bare Cu(111), one impact of a neutral 25 eV Ne atom, incident along the normal, aimed at a point 0.1 Å from the highest Cu atom, on a line that passes 0.10 Å from Cu at the top and 1.36 Å from Cu 2.1 Å below the top, slab at 0 K, depths below the host's highest atom, negative above it | r2SCAN molecular dynamics (remark: the pseudopotentials make the closest collision's repulsion too low; one trajectory, not a mean) | kinetic energy of the target slab 30.9 fs into the simulation: 12.60 eV | kinetic energy of the target slab 38.2 fs into the simulation: 7.98 eV | kinetic energy of the target slab 45.5 fs into the simulation: 9.78 eV | kinetic energy of the target slab 87.6 fs into the simulation: 7.88 eV | kinetic energy of the target slab 169.9 fs into the simulation: 4.78 eV
graphite(0001) surface, one impact of a neutral 5 eV Ar atom, incident at 45° from the normal, on a line that passes 1.47 Å from C at the top and 0.92 Å from C at the top, slab at 0 K, depths below the host's highest atom, negative above it | r2SCAN molecular dynamics (remark: the total energy wasn't well conserved; one trajectory, not a mean) | kinetic energy of the target slab 1.3 fs into the simulation: 0.00 eV | kinetic energy of the target slab 15.6 fs into the simulation: 0.01 eV | kinetic energy of the target slab 28.6 fs into the simulation: 0.04 eV | kinetic energy of the target slab 44.2 fs into the simulation: 0.33 eV | kinetic energy of the target slab 49.4 fs into the simulation: 0.59 eV | kinetic energy of the target slab 62.4 fs into the simulation: 1.00 eV
p(2×2) asymmetric-dimer model of clean Si(100), one impact of a neutral 50 eV Ar atom, incident at 75° from the normal, on a line that passes 1.56 Å from Si at the top and 1.55 Å from Si 0.7 Å below the top, slab at 0 K, depths below the host's highest atom, negative above it | r2SCAN molecular dynamics (remark: one trajectory, not a mean) | kinetic energy of the target slab 132.9 fs into the simulation: 2.64 eV | kinetic energy of the target slab 173.7 fs into the simulation: 2.63 eV
pristine W(110), one impact of a neutral 35 eV Ar atom, incident along the normal, on a line that passes 0.87 Å from W at the top and 0.84 Å from W 2.1 Å below the top, slab at 0 K, depths below the host's highest atom, negative above it | r2SCAN molecular dynamics (remark: one trajectory, not a mean) | kinetic energy of the target slab 1 fs into the simulation: 0.00 eV | kinetic energy of the target slab 6 fs into the simulation: 0.00 eV | kinetic energy of the target slab 11 fs into the simulation: 0.00 eV | kinetic energy of the target slab 16 fs into the simulation: 0.00 eV | kinetic energy of the target slab 21.3 fs into the simulation: 0.08 eV | kinetic energy of the target slab 26.4 fs into the simulation: 2.52 eV